DFT results

When a film of cubic CdS(110) on cubic BaSnO3(110) is calculated with r2SCAN+rVV10, the work of separation (WoS) is 1.32 J m-2, the d_min (film–substrate) is 2.48 angstrom and the interface dipole Δ is 0.386 eV.

When orthorhombic HoNi4Al [No. 65] is calculated with DFT-r2SCAN, the formation energy from the elements is -0.5 eV atom⁻¹.

We ran r2SCAN+rVV10 with HSE06 band edges on orthorhombic CaZrO3(010)/cubic SiGe(110), fit 2 and found that its valence band offset ΔEv (positive if lower in SiGe) is -3.71 eV and its conduction band offset ΔEc (positive if lower in SiGe) is 0.913 eV.

When a film of cubic FeCo(110) on orthorhombic SrH2(100) is calculated with r2SCAN+rVV10 (remark: this method failed a lab check: work of separation), the work of separation (WoS) is 1.73 J m-2.

We ran r2SCAN+rVV10 on a film of fluorite CaF2(110) on tetragonal CuBSe2(101), fit 2 and found that its work of separation (WoS) is 0.415 J m-2, its d_min (film–substrate) is 2.05 angstrom and its interface dipole Δ is -1.45 eV.

We ran DFT-r2SCAN on Re on Ga2AsSb(110) and found that its interface energy E_int is 1.36 J m-2.

When a film of hexagonal BN(0001) on tetragonal TeO2(101) is calculated with r2SCAN+rVV10, the work of separation (WoS) is 0.310 J m-2, the d_min (film–substrate) is 3.09 angstrom and the interface dipole Δ is -0.207 eV.

When cubic CdF2(110)/α-CdP2(110), fit 2 is calculated with r2SCAN+rVV10 with HSE06 band edges, the valence band offset ΔEv (positive if lower in CdP2) is -4.16 eV and the conduction band offset ΔEc (positive if lower in CdP2) is -1.06 eV.

We ran r2SCAN+rVV10 on a film of cubic ScAl3(100) on tetragonal SnF4(001) and found that its d_min (film–substrate) is 2.01 angstrom and its interface dipole Δ is -3.28 eV.

When a film of cubic Rb2O(111) on rhombohedral RbHoO2(0001) is calculated with r2SCAN+rVV10, the work of separation (WoS) is 0.162 J m-2, the d_min (film–substrate) is 3.12 angstrom and the interface dipole Δ is 0.124 eV.

When orthorhombic Ca2SnO4 [No. 55] is calculated with DD-r2SCANH with spin-orbit coupling, the lowest direct band-to-band transition energy minus band gap in DD-r2SCANH is 0.11 eV.

We ran r2SCAN+rVV10 on a film of cubic GaN(111)B on hexagonal ZnO(0001)A, fit 2 and found that its work of separation (WoS) is 5.13 J m-2, its d_min (film–substrate) is 1.91 angstrom and its interface dipole Δ is 1.73 eV.